First-principles data

GaPt4Mn2Ti (space group Cmmm) by DFT (PBE) => magnetization M 0.00 μB/atom
NiMn2Li3P3 (space group P4/nmm), double counting: fixed, kelvin: 600 by PBEsol+DMFT at 600 K with a fixed double counting, paramagnetic => energy gap from paramagnetic DMFT 0.0 eV, largest persistent on-site moment along one axis in the paramagnetic DMFT solution 3.6 μB, largest single-axis instantaneous local moment from dynamical mean-field theory 3.72 μB
RuNiKO4 (space group Pm) by hybrid DFT (HSE06) => maximum magnetic moment on an individual atom 1.62 μB, magnetisation μ0M 0.12 T, ferromagnetic stabilization energy relative to the lowest competing magnetic order -82 meV per magnetic atom
Rb2PdI6 (space group Fm-3m) by DFT (PBE) => density 4.56 g/cm3, energy above the convex hull of competing phases 17 meV atom⁻¹, E_coh 2.22 eV per atom, density of states at the Fermi level 0.14 per eV per atom
LuFe3B2 (space group P6/mmm) by DFT (r2SCAN) => compression modulus 191 GPa
open-framework elemental silicon (Si24) (space group Cmcm) by DFT (r2SCAN) => density 2.15 g/cm3, energy above the convex hull of competing phases 110 meV atom⁻¹, E_coh 4.56 eV per atom [measured: density = 2.163 g/cm³ (Si24); Si (Fd-3m): cohesive energy = 4.63 eV per atom (0 K)]
Sc5CsS8 (space group C2/m) by DFT (r2SCAN) => calculated band gap 1.87 eV
Tl2PbZrSe4 (space group C2/c) by DFT (r2SCAN) => ΔHf -0.98 eV per atom
potassium tetrafluoromanganate(III) (space group C2/c) by DFT (r2SCAN) (remark: the magnetic order is undecided) => maximum magnetic moment on an individual atom 3.24 μB, magnetisation μ0M 0.52 T, ferromagnetic stabilization energy relative to the lowest competing magnetic order 0.0 meV per magnetic atom [measured: KMnF4 (P21/c): ordered moment = 3.06 μB (for Mn, low temperature, neutron diffraction)]
Na4TlF5 (space group R-3m) by r2SCAN+rVV10 => average volume per atom 13.5 A^3/atom
RuCr3Li2O8 (space group R3m) by DFT (r2SCAN) => density 4.76 g/cm3, energy above the convex hull of competing phases 1 meV atom⁻¹, E_coh 5.16 eV per atom
ZnCuY (space group Pnma) by DFT (r2SCAN) => compression modulus 81 GPa
Cu2Ti (space group Cmcm) by DFT (r2SCAN) => ΔHf -0.13 eV per atom
AuCuK2Br6 (space group P21/c), gap: HSE06, wavelength: 1550, thickness: 500 by r2SCAN+rVV10 with independent particles and HSE06's gap, at long wavelengths => independent-particle refractive index in the long-wavelength limit 3.38, static birefringence Δn (IPA) 1.978
AlNi2RbO6 (space group P-31m) by r2SCAN+rVV10 => compression modulus 76 GPa
Mg3GeSe4 (space group I4/mmm) by r2SCAN+rVV10 => density 4.61 g/cm3, energy above the convex hull of competing phases 40 meV atom⁻¹, E_coh 3.67 eV per atom
CrKF4 (space group P4/mbm) by r2SCAN with spin-orbit coupling in second variation => orbital magnetic moment of the most magnetic atom (r2SCAN) -0.028 μB
SnCuOs2Sb4 (space group I-42m) by DFT (r2SCAN) => magnetization M 0.00 μB/atom
Ta2NiN2 (space group I4/mmm) by DFT (r2SCAN) => average volume per atom 10.9 A^3/atom
CdKSb (space group P4/nmm) by HSEsol => calculated min. direct gap 0.32 eV, density 4.87 g/cm3, energy above the convex hull of competing phases -86 meV atom⁻¹
V2BaH6 (space group Fd-3m) by DFT (r2SCAN) => energy above the convex hull of competing phases -6 meV atom⁻¹
ordered Sc0.5Al0.5N (space group P63mc) by hybrid DFT (HSE06) => average volume per atom 11.3 A^3/atom
chromium(IV) oxide (space group I4/m) by r2SCAN+U => ΔHf -1.99 eV per atom [measured: CrO2 (P42/mnm): formation enthalpy = -582.8 kJ/mol, or -2.013 eV/atom (298 K)]
LuCuAu (space group Imm2) by DFT (r2SCAN) => density 12.93 g/cm3, energy above the convex hull of competing phases 66 meV atom⁻¹, E_coh 4.46 eV per atom, density of states at the Fermi level 0.48 per eV per atom
Co2La3Si2N3 (space group I4/mmm) by DFT (r2SCAN) => rigidity modulus 81 GPa, E-modulus 207 GPa
BiAgCa (space group P63mc) by r2SCAN+rVV10 => density 7.57 g/cm3, energy above the convex hull of competing phases -25 meV atom⁻¹, E_coh 3.29 eV per atom
CsB2F7 (space group C2) by DFT (r2SCAN) => ΔHf -3.14 eV per atom
ZnHfTeO6 (space group P-31c) by r2SCANh => calculated band gap 4.64 eV
CrInCl3 (space group Cc) by r2SCAN+U+rVV10 => maximum magnetic moment on an individual atom 3.43 μB, magnetisation μ0M 0.00 T, ferromagnetic stabilization energy relative to the lowest competing magnetic order -16 meV per magnetic atom
Ca3Cu4Si (space group Cmcm) by DFT (r2SCAN) => average volume per atom 19.6 A^3/atom
InBi2Te3Cl3 (space group R-3) by an optimally tuned hybrid (PBE-based) => tuned SR EXX fraction 27.1 %, ⟨r²⟩ − ⟨r⟩² of the Wannier function used for tuning 5.28 Å²
Zn3H2Cl4 (space group C222) by hybrid DFT (HSE06) => calculated min. direct gap 5.70 eV